r²SCAN run on Sr₃TiO₅ (space group I4/mcm, #140) finished: bulk over shear modulus = 1.73, longitudinal sound speed = 5.57 km/s, transverse sound speed = 3.18 km/s, mean sound speed = 3.54 km/s, Debye temperature = 426 K, minimum lattice thermal conductivity = 1.1 W/(m K)
r2SCAN+rVV10 run on Bi₄SnS₇ (space group P2₁/m, #11) finished: bulk over shear modulus = 2.00, longitudinal sound speed = 2.93 km/s, transverse sound speed = 1.60 km/s, mean sound speed = 1.79 km/s, Debye temperature = 181 K, minimum lattice thermal conductivity = 0.40 W/(m K)
r²SCAN run on PdAuGa₄ (space group I4₁/amd, #141) finished: mean Bader charge (Pd) = -0.96 e, mean Bader charge (Au) = -1.13 e, mean Bader charge (Ga) = 0.52 e
r2SCAN+rVV10 run on Cu(NO₃)₂·6H₂O (space group P1̄, #2) finished: energy above hull = 0.0 meV/atom, cohesive energy = 3.68 eV/atom, density = 2.22 g/cm³ [measured: density 2.074 g/cm³]